Computed values

Compound & Space group & Functional & Result \\
\hline
Pt5 Ru1 & P4/mmm & r²SCAN & bulk modulus 283 GPa \\
Ni2RuZnN & P4/mmm & r²SCAN & unscreened Drude ħω_p 4.02 eV; unscreened plasma energy (minimum over polarisation directions) 2.49 eV; lowest volume plasmon energy E$_{p}$ 14.59 eV; solar absorptance of an opaque sample 46 %; luminous transmittance of a 10 nm thick film 30 %; width of the energy range where the principal components of Re ε differ in sign 0.29 eV \\
Al2 Pd1 Ta1 & P4/mmm & r²SCAN & total DOS at the Fermi energy calculated with SOC 0.39 per eV per atom \\
Sr3In8Al3 & Immm & r²SCAN & indium 5s occupation number per atom 1.2; In 5s-band center vs. E$_{F}$ (occupied states) -5.69 eV; indium 5p occupation number per atom 2.3; In 5p-band center vs. E$_{F}$ (occupied states) -2.92 eV; aluminum 3p occupation number per atom 2.1; Al 3p-band center vs. E$_{F}$ (occupied states) -3.28 eV \\
Zn1 Zr3 & Pm$\bar{3}$n & r²SCAN & shear modulus 54.4 GPa; tensile modulus 138 GPa; Poisson's ratio ν 0.27; crystal density 6.82 g/cm3; bulk modulus (K) 99.7 GPa; elastic anisotropy index Aᵁ 0.19 \\
Bi2 Fe1 O6 Y1 & R3 & HSE06 & max. abs. magnetic moment per Fe atom (within atomic spheres) 4.03 μ_B; max. abs. magnetic moment per O atom (within atomic spheres) 0.12 μ_B \\
Mg4In2Ga & Cmcm & r²SCAN & average atomic basin volume of magnesium from Bader analysis 8.5 Å³; average atomic basin volume of indium from Bader analysis 40.7 Å³; average atomic basin volume of gallium from Bader analysis 42.6 Å³ \\
C$_{28}$H$_{20}$Cl$_{6}$FeN$_{4}$ & P$\bar{1}$ & r2SCAN+rVV10 shifted to the HSE06 gap & zero-frequency electronic refractive index 1.86; electronic contribution to the dielectric constant 3.46; refractive index n (λ = 589 nm) 1.93; birefringence in the long-wavelength limit 0.403; birefringence at a wavelength of 589 nm 0.490; Abbe coefficient 14 \\
As1 Ca1 Ir1 & I4$_{1}$md & r²SCAN & EFG V$_{zz}$ (Ca) 1.42 ×10²¹ V/m²; Ca-site field-gradient asymmetry parameter 0.82; Ca NQCC (absolute value) 1.40 MHz; highest Ca NQR frequency 0.278 MHz; EFG V$_{zz}$ (As) 5.93 ×10²¹ V/m²; As-site field-gradient asymmetry parameter 0.69 \\
O8 P2 Sr1 Zr1 & C2/m & r²SCAN & average atomic basin volume of strontium from Bader analysis 18.1 Å³; average atomic basin volume of zirconium from Bader analysis 10.0 Å³; average atomic basin volume of phosphorus from Bader analysis 2.8 Å³; average atomic basin volume of oxygen from Bader analysis 16.5 Å³ \\
Ca1 Ce1 N4 Y2 & P2/m & r2SCAN shifted to the HSE06 gap & index of refraction along b at a wavelength of 589 nm 3.21; principal refractive index at 589 nm (axis inclined 52° to c) 3.24; index of refraction at 589 nm along a principal axis tilted 34° from a 3.93 \\
Au1 Mn1 Pd3 & C2/c & r²SCAN & V/N 15.4 A^3/atom \\
ordered Zr$_{0.2}$Ti$_{0.8}$Mn & P4/mmm & r2SCAN + spin-orbit coupling & spin contribution to the magnetization 0.56 T \\
Be2 Cs1 F8 Sc1 & R$\bar{3}$ & r²SCAN & distance to the convex hull 9 meV atom⁻¹; crystal binding energy relative to isolated atoms 5.32 eV/atom; crystal density 3.11 g/cm3 \\
Al1 Cu4 Si1 & Cmcm & r²SCAN & ρλ product along the least favorable axis 14.9 ×10⁻¹⁶ Ω m² \\
Cl6 Cu1 Rb1 Rh1 & C2 & r2SCAN+rVV10 & m*$_{h}$ (23° off [10$\bar{1}$]) 7.8 m₀; b-axis hole mass m$_{h}$,b 10 m₀; m*$_{h}$ (15° off [101]) 23 m₀ \\
In1 Ir1 La3 & Cmmm & r²SCAN & interband contribution to ε$_{2}$ at 3 eV 13; interband contribution to ε$_{2}$ at 5 eV 8.3 \\
I5 Na1 Tl4 & Immm & r2SCAN+rVV10 & d$_{NN}$(Na–I) 3.22 Å; d$_{NN}$(Tl–I) 3.43 Å \\
Y2Co5Ga4 & Fmmm & r²SCAN & d$_{NN}$(Co–Ga) 2.33 Å; d$_{NN}$(Y–Ga) 3.02 Å \\
C$_{5}$H$_{2}$F$_{2}$N$_{2}$O$_{3}$ & P2$_{1}$/c & HSE06 & computed E$_{g}$ (direct) 3.20 eV; computed E$_{g}$^SOC 3.03 eV \\
MgCr2O6 & C2/m & r2SCAN+U & average atomic basin volume of magnesium from Bader analysis 5.1 Å³; average atomic basin volume of chromium from Bader analysis 7.1 Å³; average atomic basin volume of oxygen from Bader analysis 15.3 Å³ \\
sodalite-type Na$_{4}$Ga$_{3}$Ge$_{3}$O$_{12}$Cl & - & r²SCAN & EFG V$_{zz}$ (O) 10.0 ×10²¹ V/m²; O-site field-gradient asymmetry parameter 0.55; O NQCC (absolute value) 6.20 MHz; highest O NQR frequency 1.77 MHz; EFG V$_{zz}$ (Cl) 0.00 ×10²¹ V/m² \\
Al1 Ca1 F6 K1 & Imma & r²SCAN & mean atoms-in-molecules (AIM) charge on K 0.92 e; mean atoms-in-molecules (AIM) charge on Ca 1.69 e; mean atoms-in-molecules (AIM) charge on Al 2.64 e; mean atoms-in-molecules (AIM) charge on F -0.88 e \\
F6 Ir1 Pd1 & P$\bar{3}$1c & HSE06 & computed energy band gap 2.00 eV \\
Ba1 Mg1 Rh1 Sr1 & R3m & r2SCAN+rVV10 & barium 5p occupation number per atom 6.0; Ba 5p-band center vs. E$_{F}$ (occupied states) -14.12 eV; rhodium 4d occupation number per atom 9.1; Rh 4d-band center vs. E$_{F}$ (occupied states) -1.76 eV \\
In3 Se1 & Cmmm & r2SCAN+rVV10 & color coordinate L* 78; CIELAB red-green coordinate a* 5; yellowness (b*) -5; CIELAB chroma C* 7 \\
Na3 O6 Sc1 Y2 & C2/m & r2SCAN shifted to the HSE06 gap & direct absorption edge (α = 1 μm⁻¹) 6.42 eV; computed E$_{onset}$ − E$_{g}$ 0.37 eV; direct absorption edge (α = 10 μm⁻¹) 6.50 eV; absorption coefficient at 589 nm from direct transitions 0.00 per μm; ideal PCE at 0.5 μm absorber thickness (direct transitions only) 0.0 % \\
Mg1 Pt1 Zn1 & Amm2 & r²SCAN & ε$_{1}$ at 633 nm -10; dielectric loss factor ε″ at 633 nm wavelength 16 \\
Cu4 Sc5 Ti1 & P4/mmm & r²SCAN & average atomic basin volume of scandium from Bader analysis 12.3 Å³; average atomic basin volume of titanium from Bader analysis 26.4 Å³; average atomic basin volume of copper from Bader analysis 22.7 Å³ \\
Ti3Ni12Zn & P4/mmm & r²SCAN & mean atoms-in-molecules (AIM) charge on Ti 1.45 e; mean atoms-in-molecules (AIM) charge on Ni -0.39 e; mean atoms-in-molecules (AIM) charge on Zn 0.31 e \\
Mo2Fe & I4/mcm & r²SCAN & unscreened Drude ħω_p 3.11 eV; unscreened plasma energy (minimum over polarisation directions) 2.99 eV; lowest volume plasmon energy E$_{p}$ 11.37 eV; solar absorptance of an opaque sample 36 %; luminous transmittance of a 10 nm thick film 12 %; width of the energy range where the principal components of Re ε differ in sign 0.00 eV \\
Mg2Ni3Ir & P63/mmc & r²SCAN & nickel 3d occupation number per atom 8.9; Ni 3d-band center vs. E$_{F}$ (occupied states) -2.08 eV; iridium 5d occupation number per atom 8.4; Ir 5d-band center vs. E$_{F}$ (occupied states) -3.20 eV \\